Calculated properties

formula, case, functional, B-F distance (bond that the reaction forms) [Å], B-F Mayer bond order (bond that the reaction forms)
gas-phase TaHF₄···BH₃ adduct formed prior to ligand exchange to TaH₂F₃ and BH₂F, singlet state, ωB97X-D3(BJ), 3.01, 0.00